Simulation summary

Formula  Space group  System  Method  Result
ordered In₀.₇₅Al₀.₂₅As  Cm, no. 8  -2% [100] uniaxial strain  DFT (PBE)  longest In bond length in the first coordination shell 2.696 Å; ⟨ε_⊥⟩ 0.467 %
ordered In₀.₅Ga₀.₅N  Pmc2₁, no. 26  -1% [001] uniaxial strain  DFT (PBE)  longest In bond length in the first coordination shell 2.183 Å
ordered InP₀.₈₇₅As₀.₁₂₅  Fmm2, no. 42  -1% equibiaxial strain in (001)  DFT (PBEsol)  longest In bond length in the first coordination shell 2.612 Å; strain along the (001) plane normal 1.103 %
ordered InTe₀.₅Se₀.₅  Cm, no. 8  -2.4% [100] uniaxial strain  PBE+D3(BJ)  longest In bond length in the first coordination shell 2.839 Å; ⟨ε_⊥⟩ 0.685 %